Computed values

DFT (r2SCAN) gives Mg4IrCu2 [R-3m] a mean Bader charge (Mg) of 1.51 e, a mean Bader charge (Ir) of -2.64 e and a mean Bader charge (Cu) of -1.70 e.
DFT (r2SCAN) gives Al4 Mg1 Pd3 Y2 [#115] a mean Bader charge (Y) of 1.71 e, a mean Bader charge (Mg) of 1.49 e, a mean Bader charge (Pd) of -2.75 e and a mean Bader charge (Al) of 0.83 e.
DFT (r2SCAN) predicts that Na9 Sn4 [#194] has a mean Bader charge (Na) of 0.76 e and a mean Bader charge (Sn) of -1.70 e.
DFT (r2SCAN) predicts that Cs2RbKV2O7 [C2/m] has a mean Bader charge (Cs) of 0.86 e, a mean Bader charge (Rb) of 0.87 e, a mean Bader charge (K) of 0.88 e, a mean Bader charge (V) of 2.21 e and a mean Bader charge (O) of -1.13 e.
r2SCAN+rVV10 gives Ba3Pd4Sb4 [Pmmm] a mean Bader charge (Ba) of 1.31 e, a mean Bader charge (Pd) of -0.60 e and a mean Bader charge (Sb) of -0.38 e.
r2SCAN+U gives F8 Hg2 Pu1 [#82] a mean Bader charge (Hg) of 1.40 e, a mean Bader charge (Pu) of 2.83 e and a mean Bader charge (F) of -0.70 e.
DFT (r2SCAN) gives Rb4K2In2O5 [C2/m] a mean Bader charge (Rb) of 0.80 e, a mean Bader charge (K) of 0.80 e, a mean Bader charge (In) of 1.10 e and a mean Bader charge (O) of -1.40 e.
r2SCAN+rVV10 predicts that C22H30N2O12 [P-1] has a mean Bader charge (C) of 0.42 e, a mean Bader charge (H) of 0.27 e, a mean Bader charge (O) of -1.26 e and a mean Bader charge (N) of -1.12 e.
DFT (r2SCAN) gives RbB3O5 [P212121] a mean Bader charge (Rb) of 0.90 e, a mean Bader charge (B) of 2.43 e and a mean Bader charge (O) of -1.64 e.
DFT (r2SCAN) gives Cr1 O8 Sc2 Te1 [#65] a mean Bader charge (Sc) of 2.14 e, a mean Bader charge (Cr) of 2.10 e, a mean Bader charge (Te) of 3.46 e and a mean Bader charge (O) of -1.23 e.
DFT (r2SCAN) predicts that Au1 Cu1 N2 Ti4 [#187] has a mean Bader charge (Ti) of 1.51 e, a mean Bader charge (Cu) of -1.07 e, a mean Bader charge (Au) of -1.18 e and a mean Bader charge (N) of -1.90 e.
DFT (r2SCAN) predicts that B1 Cs3 O12 Se3 [#14] has a mean Bader charge (Cs) of 0.92 e, a mean Bader charge (B) of 2.44 e, a mean Bader charge (Se) of 2.92 e and a mean Bader charge (O) of -1.16 e.
DFT (r2SCAN) predicts that Au2 Ga1 Sr1 [#62] has a mean Bader charge (Sr) of 1.43 e, a mean Bader charge (Au) of -0.88 e and a mean Bader charge (Ga) of 0.33 e.
DFT (r2SCAN) gives Ir1 Ni1 Ru1 [#40] a mean Bader charge (Ni) of 0.15 e, a mean Bader charge (Ru) of 0.18 e and a mean Bader charge (Ir) of -0.33 e.
r2SCAN+rVV10 gives Ba12 Cu1 Pd5 [#12] a mean Bader charge (Ba) of 0.79 e, a mean Bader charge (Pd) of -1.63 e and a mean Bader charge (Cu) of -1.38 e.
DFT (r2SCAN) gives Ge2 La1 Mn6 Sn4 [#191] a mean Bader charge (La) of 1.37 e, a mean Bader charge (Mn) of 0.39 e, a mean Bader charge (Sn) of -0.41 e and a mean Bader charge (Ge) of -1.04 e.
r2SCAN+U predicts that Cs1 Cu2 F7 K2 [#139] has a mean Bader charge (Cs) of 0.91 e, a mean Bader charge (K) of 0.90 e, a mean Bader charge (Cu) of 1.44 e and a mean Bader charge (F) of -0.80 e.
r2SCAN+U predicts that Ca3 Ni3 O8 Pd1 [#166] has a mean Bader charge (Ca) of 1.53 e, a mean Bader charge (Ni) of 1.29 e, a mean Bader charge (Pd) of 1.34 e and a mean Bader charge (O) of -1.23 e.
r2SCAN+rVV10 gives Ga1 La1 Se5 Sr2 [#36] a mean Bader charge (Sr) of 1.53 e, a mean Bader charge (La) of 1.82 e, a mean Bader charge (Ga) of 1.00 e and a mean Bader charge (Se) of -1.18 e.
r2SCAN+rVV10 predicts that PdIrTe4 [P2/m] has a mean Bader charge (Pd) of -0.18 e, a mean Bader charge (Ir) of -0.39 e and a mean Bader charge (Te) of 0.14 e.
DFT (r2SCAN) gives Rb3Ta(O2)4 [I-42m] a mean Bader charge (Rb) of 0.89 e, a mean Bader charge (Ta) of 2.92 e and a mean Bader charge (O) of -0.70 e.
r2SCAN+rVV10 predicts that Cs3VO3Se [P21/m] has a mean Bader charge (Cs) of 0.83 e, a mean Bader charge (V) of 2.06 e, a mean Bader charge (O) of -1.13 e and a mean Bader charge (Se) of -1.17 e.
DFT (r2SCAN) gives Ag1 Ca1 Sr4 [#123] a mean Bader charge (Sr) of 0.68 e, a mean Bader charge (Ca) of -0.92 e and a mean Bader charge (Ag) of -1.79 e.
DFT (r2SCAN) gives Au1 Pt2 Sr2 [#71] a mean Bader charge (Sr) of 1.38 e, a mean Bader charge (Pt) of -1.04 e and a mean Bader charge (Au) of -0.69 e.
DFT (r2SCAN) gives HfZr4C4 [I4/m] a mean Bader charge (Hf) of 1.33 e, a mean Bader charge (Zr) of 1.81 e and a mean Bader charge (C) of -2.14 e.
DFT (r2SCAN) gives Ca2 N2 Ni1 [#139] a mean Bader charge (Ca) of 1.47 e, a mean Bader charge (Ni) of 0.30 e and a mean Bader charge (N) of -1.62 e.
DFT (r2SCAN) gives LaIr4B4 [P42/n] a mean Bader charge (La) of 1.70 e, a mean Bader charge (Ir) of -0.57 e and a mean Bader charge (B) of 0.14 e.
DFT (r2SCAN) predicts that Ba3 Ga3 Zn8 [#12] has a mean Bader charge (Ba) of 1.16 e, a mean Bader charge (Zn) of -0.24 e and a mean Bader charge (Ga) of -0.52 e.
DFT (r2SCAN) gives Mg4 Si4 Sr3 [#71] a mean Bader charge (Sr) of 1.31 e, a mean Bader charge (Mg) of 1.47 e and a mean Bader charge (Si) of -2.45 e.
r2SCAN+U gives Mn2 Nb3 O12 V1 [#7] a mean Bader charge (Mn) of 1.64 e, a mean Bader charge (Nb) of 2.84 e, a mean Bader charge (V) of 2.35 e and a mean Bader charge (O) of -1.18 e.
r2SCAN+rVV10 gives C₅H₁₅NO₆P₂ [#2] a mean Bader charge (C) of -0.12 e, a mean Bader charge (H) of 0.22 e, a mean Bader charge (P) of 3.68 e, a mean Bader charge (O) of -1.50 e and a mean Bader charge (N) of -1.05 e.
DFT (r2SCAN) gives Ge1 Ni2 Rh1 [#69] a mean Bader charge (Ni) of 0.04 e, a mean Bader charge (Rh) of -0.43 e and a mean Bader charge (Ge) of 0.35 e.